DFT results

## Cr2TeO6 (space group P42/mnm), (001) surface, 4.6 Å film
r2SCAN+rVV10 results
magnetic moment per atom: 0.67 μ_B/atom

## MgCa2Ba (space group P4/mmm), Cu(Mg), 1 in every 8 substituted
r2SCAN+D3(BJ)-ATM+SOC results
density of states within about 0.4 eV of the Fermi energy: 1.130 states/eV per atom

## RhNiTa (space group C2)
optPBE-vdW results
remark: doubtful: the cell and its end members may not have kept one structure
alloy formation enthalpy from the Immm parent compounds TaRh2 and TaNi2: -39.20 meV atom⁻¹

## In2CuAsTe2 (space group I-4m2)
DFT (r2SCAN) results
volume: 29.7 Å³ per atom

## ZrSe2I2, sheet
DFT (r2SCAN) results
valence band maximum below the vacuum level: 6.09 eV

## ZrPd2In (space group P4/mmm), (110) surface, 7.2 Å film
LDA (VWN) results
remark: doubtful: it includes the strain energy of another functional's geometry
γ_surf: 1.30 J m⁻²

## Al2PAs (space group I-42d), (110) surface, thickness t = 3.9 Å
DFT-PBEsol results
γ_surf: 0.73 J m⁻²

## Sc3O (space group P6322), (11-20) surface, thickness t = 8.4 Å
HSE12s results
calculated Eg: 0.00 eV

## Nb3WC4 (space group R-3m), (11-20) surface, 6.3 Å film
DFT (r2SCAN) results
calculated Eg: 0.00 eV

## Sn2Al2Ba (space group I4/mmm)
PET-OMat-S (machine-learned potential) results
remark: without LO-TO splitting
top zone-centre optical mode: 230 cm⁻¹

## Y2IrSi2, (100) film, about 13 Å thick (on the ordered crystal's own axes), with La for the outermost Y
DFT (r2SCAN) results
density of states within about 0.2 eV of the Fermi energy: 0.558 states/eV per atom

## CrMo2W (space group P4mm)
DFT-PBEsol results
formation energy per atom: 0.05 eV/atom

## Ti2Pt3S5Se5 (space group Cm), sheet, 1 layer
r2SCAN+D3(BJ) results
formation energy per atom: -0.76 eV/atom

## Al3ZrHf (space group C2)
vdW-DF2 results
density of states within about 0.4 eV of the Fermi energy: 0.555 states/eV per atom

## CrMoBa2O6 (space group Fm-3m)
DFT-PBEsol results
density of states within about 0.4 eV of the Fermi energy: 0.243 states/eV per atom
spin polarization near the Fermi level: -75.00 %
maximum local spin moment: 2.076 Bohr magnetons

## GaIn4NAs4 (space group I-4), (100) surface, thickness t = 18.2 Å
DFT (LDA) results
electron affinity: 4.53 eV

## Ni5GeS2 (space group I4/mmm), O(S), 1 in every 8 substituted
DFT (r2SCAN) results
remark: doubtful: the cells may be in different spin or electronic states, so their differences needn't come from the stated change
density of states within about 0.4 eV of the Fermi energy: 0.507 states/eV per atom
net spin magnetic moment per cell: 5.535 Bohr magnetons

## Sc6TeO12 (space group R-3), (10-11) surface, thickness t = 11.8 Å
hybrid DFT (HSE06) results
electron affinity: 2.45 eV

## Ga4Al3MnCo8 (space group Pm-3m)
SevenNet-0 (machine-learned potential) results
polycrystalline shear modulus in the Voigt-Reuss-Hill approximation: 65.89 GPa
Hill-averaged Young's modulus: 176.1 GPa
Γ-point frequency of the computational cell's topmost phonon branch: 313.5 cm⁻¹
alloy formation enthalpy from the Fm-3m parent compounds Co2MnGa and Co2AlGa: 21.66 meV atom⁻¹
Poisson's ratio (Voigt–Reuss–Hill average): 0.337
speed of sound (longitudinal, polycrystalline): 5.870 km/s

## CuTa2O6 (space group P-1)
PBEsol+DMFT results
long-time d-shell moment in the paramagnet (maximum over sites): 0.847 Bohr magnetons
largest unscreened (instantaneous) d-shell local moment: 0.940 Bohr magnetons

## KCNSe (space group Pbcm), (010) surface, thickness t = 10.0 Å
DFT (r2SCAN) results
mean distance to the closest neighbouring atom: 1.752 Å
film thickness measured between the outermost atomic centers: 9.166 Å
minimum nearest-neighbour distance: 1.177 Å

## ZnTi4N3 (space group P63/mmc)
DFT (r2SCAN) results
a: 2.994 Å
length of lattice vector c: 23.12 Å

## Hf3Ta2NbC6 (space group P-1)
DFT-PBEsol results
density of states within about 0.4 eV of the Fermi energy: 0.275 states/eV per atom

## TaCoCuAl (space group P4mm)
DFT-PBEsol results
density of states within about 0.4 eV of the Fermi energy: 0.647 states/eV per atom

## titanium trisulfide (space group Cmcm), 2D form, 1-layer slab
revTPSS results
valence band maximum below the vacuum level: 5.32 eV

## OsZnF6 (space group P3)
DFT-PBEsol results
volume: 13.0 Å³ per atom

## Rh5Sc2P2 (space group P4/mmm), Sc(i) (q = 0), 36 atoms per supercell
hybrid DFT (HSE06) results
density of states within about 0.4 eV of the Fermi energy: 0.334 states/eV per atom

## FeIn7Se8 (space group Cm), two solute atoms far from each other
r2SCAN+D3(BJ) results
net spin magnetic moment per cell: 8 Bohr magnetons
maximum local spin moment: 3.542 Bohr magnetons

## Hg2Cd3STe4 (space group R3m), (11-20) surface, thickness t = 9.0 Å
DFT (LDA) results
calculated min. direct gap: 1.085 eV

## La2RuNi3Si4 (space group P-4m2), neutral Si vacancy (site 1 of 3), 30-atom cell
BEEF-vdW results
density of states within about 0.4 eV of the Fermi energy: 0.578 states/eV per atom

## InSrClBr2 (space group P21/m), (010) surface, thickness t = 11.8 Å
hybrid DFT (HSE06) results
calculated min. direct gap: 4.177 eV

## Ga4MnTi (space group P4/mmm), Hf(Ti), 1 in every 4 substituted
vdW-DF-C09 results
density of states within about 0.4 eV of the Fermi energy: 0.329 states/eV per atom